Computed values

Within ωB97M-V//ωB97X-D3(BJ), Au⁻ formation via the gas-phase ion-pair process Au(N2) + e → Au⁻ + N2⁺ + e (remark: not checked against measurements; unsure, as CCSD(T) disagrees) is found to have a thermochemical threshold E_th(0 K) of 14.11 eV.
the gas-phase dissociative ionization e⁻ + AgCl(C2H4) → Ag(C2H4)⁺ + Cl + 2 e⁻ was studied in CCSD(T)//ωB97X-D3(BJ) (remark: not checked against measurements), where its thermochemical threshold E_th(0 K) equals 10.28 eV.
the gas-phase dissociative electron attachment e⁻ + IrCp(PH3) → Ir(PH3)⁻ + Cp was studied in r2SCAN-D4//ωB97X-D3(BJ) (remark: not checked against measurements; a ground state's spin is unsure), where its thermochemical threshold E_th(0 K) equals 2.48 eV.
Within PBE0-D3(BJ)//ωB97X-D3(BJ), the gas-phase electron-impact dissociative ionization e + CCl2BrI → CCl2Br⁺ + I + 2e is found to have a thermochemical threshold E_th(0 K) of 9.51 eV.
Within r2SCAN-D4//ωB97X-D3(BJ), the gas-phase dissociative ionization e⁻ + TiCpMe3 → TiMe3 + Cp⁺ + 2 e⁻ (remark: not checked against measurements) is found to have a thermochemical threshold E_th(0 K) of 11.92 eV.
Within r2SCAN-D4//ωB97X-D3(BJ), the gas-phase dissociative electron attachment e⁻ + TaO(OMe)3 → Ta(OMe)3⁻ + O (remark: not checked against measurements) is found to have a thermochemical threshold E_th(0 K) of 8.43 eV.
the gas-phase dissociative ionization e⁻ + SnF(OH) → SnF⁺ + OH + 2 e⁻ was studied in PBE0-D3(BJ)//ωB97X-D3(BJ) (remark: not checked against measurements), where its thermochemical threshold E_th(0 K) equals 11.29 eV.
Within B2GP-PLYP-D3(BJ)//ωB97X-D3(BJ), the gas-phase DEA pathway from BF(NH3) to F plus a B(NH3)⁻ ion consisting of weakly bound subunits (remark: not checked against measurements) is found to have a thermochemical threshold E_th(0 K) of 3.55 eV.